Simulation summary

non-crystalline In-Zn oxide of metal composition In:Zn = 1:2, Zn atom (bonded to 4 O; to 5 O without the defect; 2.33 Å from the defect) at an O vacancy holding one H (charge +1; as H on metal; the missing O was bonded to 2 In and 2 Zn; nearest metals Zn at 1.9 Å, In at 2.0 Å, Zn at 2.3 Å, In at 2.4 Å and Zn at 3.3 Å) by HSE06 on r²SCAN geometries (remark: such values missed their lab check; a learned potential made the glass) -> ⁶⁷Zn NQCC (C_Q) 20.3 MHz
non-crystalline In-Zn oxide of metal composition In:Zn = 1:3, Zn atom (bonded to 4 O; 3.14 Å from the defect) at an O vacancy holding two H (charge 0; as two H on metals; the missing O was bonded to 4 Zn; nearest metals Zn at 1.7 Å, Zn at 2.0 Å, Zn at 2.5 Å, Zn at 3.1 Å and Zn at 3.4 Å) by LAK on r²SCAN geometries (remark: such values missed their lab check; a learned potential made the glass; includes a lasting rearrangement of the glass) -> ⁶⁷Zn NQCC (C_Q) -24.6 MHz
non-crystalline Ga-Zn oxide of metal composition Ga:Zn = 1:2, Zn atom (bonded to 3 O; to 4 O without the defect; 2.57 Å from the defect) at an O vacancy (charge +2; the missing O was bonded to 1 Ga and 3 Zn; nearest metals Ga at 2.1 Å, Zn at 2.4 Å, Zn at 2.4 Å, Zn at 2.6 Å and Zn at 3.3 Å) by r2SCAN meta-GGA (remark: such values missed their lab check; a learned potential made the glass; includes a lasting rearrangement of the glass) -> ⁶⁷Zn NQCC (C_Q) 53.1 MHz, EFG asymmetry parameter η 0.64
non-crystalline Ga-Zn oxide of metal composition Ga:Zn = 1:5, Zn atom (bonded to 4 O; 3.85 Å from the defect) (the lower in coupling of 2 such) at an O vacancy (charge 0; the missing O was bonded to 4 Zn; nearest metals Zn at 1.3 Å, Zn at 1.7 Å, Zn at 1.8 Å, Zn at 2.9 Å and Zn at 3.5 Å) by LAK on r²SCAN geometries (remark: such values missed their lab check; a learned potential made the glass) -> ⁶⁷Zn NQCC (C_Q) 19.5 MHz
amorphous In-Ga-Zn-O (In:Ga:Zn = 1:3:6), Zn atom (bonded to 4 O; 3.69 Å from the defect) at interstitial H (charge -1; as H on metal; nearest metals Zn at 1.7 Å, Ga at 1.7 Å, Zn at 2.5 Å, Zn at 2.9 Å and Zn at 3.1 Å) by LAK on r²SCAN geometries (remark: such values missed their lab check; a learned potential made the glass; usually not the lowest form at this charge) -> ⁶⁷Zn NQCC (C_Q) -15.8 MHz
non-crystalline In-Zn oxide of metal composition In:Zn = 1:5, Zn atom (bonded to 4 O at 1.94 to 2.01 Å) (the lower in coupling of 2 such), undefected host, quenched structure no. 6 by r²SCAN with semicore states (remark: such values missed their lab check; a learned potential made the glass; the sign means little, as η is near 1) -> ⁶⁷Zn NQCC (C_Q) 13.0 MHz
amorphous In-Ga-Zn-O (In:Ga:Zn = 1:4:1), Zn atom (bonded to 5 O; 3.90 Å from the defect) at an O vacancy holding one H (charge +1; as H on metal; the missing O was bonded to 1 In, 2 Ga and 1 Zn; nearest metals Ga at 1.8 Å, Zn at 2.1 Å, Ga at 2.3 Å, In at 2.4 Å and Ga at 3.5 Å) by r2SCAN meta-GGA (remark: such values missed their lab check; a learned potential made the glass) -> ⁶⁷Zn NQCC (C_Q) 25.6 MHz, EFG asymmetry parameter η 0.40
amorphous Ga-Zn oxide (Ga:Zn = 1:1), Zn atom (bonded to 4 O at 1.93 to 2.03 Å) (the lower in coupling of 2 such), defect-free, quenched sample 4 by r²SCAN with semicore states (remark: such values missed their lab check; a learned potential made the glass; the sign means little, as η is near 1) -> ⁶⁷Zn NQCC (C_Q) 16.4 MHz
non-crystalline In-Zn oxide of metal composition In:Zn = 2:1, Zn atom (bonded to 5 O at 1.93 to 2.24 Å), undefected host, quenched structure no. 7 by r²SCAN with semicore states (remark: such values missed their lab check; a learned potential made the glass) -> ⁶⁷Zn NQCC (C_Q) -21.1 MHz
amorphous In-Zn oxide (In:Zn = 1:1), Zn atom (bonded to 5 O; to 4 O without the defect; 2.77 Å from the defect) at interstitial H (charge -1; as a hydroxyl; nearest metals Zn at 2.4 Å, Zn at 2.5 Å, Zn at 2.6 Å, Zn at 2.8 Å and In at 3.3 Å) by HSE06 on r²SCAN geometries (remark: such values missed their lab check; a learned potential made the glass; it may ionize in a larger cell; metals trap two of the electrons, and in HSE06 such forms are almost never as stable as charge +1) -> ⁶⁷Zn NQCC (C_Q) -24.1 MHz
amorphous In-Ga-Zn-O (In:Ga:Zn = 5:1:3), Zn atom (bonded to 5 O; 3.35 Å from the defect) at interstitial H (charge -1; as H on metal; nearest metals Zn at 1.7 Å, In at 1.9 Å, Zn at 2.5 Å, Ga at 2.9 Å and In at 3.2 Å) by r2SCAN meta-GGA (remark: such values missed their lab check; a learned potential made the glass; usually not the lowest form at this charge) -> ⁶⁷Zn NQCC (C_Q) 15.4 MHz, EFG asymmetry parameter η 0.21
amorphous In-Ga-Zn-O (In:Ga:Zn = 1:1:2), Zn atom (bonded to 4 O; 3.40 Å from the defect) at an O vacancy (charge +2; the missing O was bonded to 2 In and 2 Zn; nearest metals Zn at 2.3 Å, In at 2.3 Å, In at 2.3 Å, Zn at 2.8 Å and Zn at 3.2 Å) by LAK on r²SCAN geometries (remark: such values missed their lab check; a learned potential made the glass) -> ⁶⁷Zn NQCC (C_Q) 28.9 MHz
amorphous In-Ga-Zn oxide (In:Ga:Zn = 2:1:3), Zn atom (bonded to 4 O at 1.90 to 2.02 Å) (the lower in coupling of 2 such), defect-free, quenched sample 3 by LAK on r²SCAN geometries (remark: such values missed their lab check; a learned potential made the glass) -> ⁶⁷Zn NQCC (C_Q) -19.7 MHz
amorphous In-Ga-Zn-O (In:Ga:Zn = 1:1:4), Zn atom (bonded to 4 O; 3.29 Å from the defect) at an O vacancy with one H 3.8 Å away (charge -1; as H on metal; the missing O was bonded to 1 In, 1 Ga and 2 Zn; the metals nearest to the vacant site are Zn at 1.6 Å, In at 1.6 Å, Zn at 2.1 Å, Zn at 2.4 Å and Ga at 2.9 Å) by r2SCAN meta-GGA (remark: such values missed their lab check; a learned potential made the glass; it may ionize in a larger cell; metals trap two of the electrons, and in HSE06 such forms are almost never as stable as charge +1) -> ⁶⁷Zn NQCC (C_Q) 13.2 MHz, EFG asymmetry parameter η 0.43
non-crystalline Ga-Zn oxide of metal composition Ga:Zn = 5:1, Zn atom (bonded to 4 O; 3.41 Å from the defect) at interstitial H (charge -1; as H on metal; nearest metals Ga at 1.6 Å, Ga at 1.7 Å, Ga at 2.8 Å, Ga at 3.0 Å and Ga at 3.1 Å) by r2SCAN meta-GGA (remark: such values missed their lab check; a learned potential made the glass; usually not the lowest form at this charge) -> ⁶⁷Zn NQCC (C_Q) 13.8 MHz, EFG asymmetry parameter η 0.68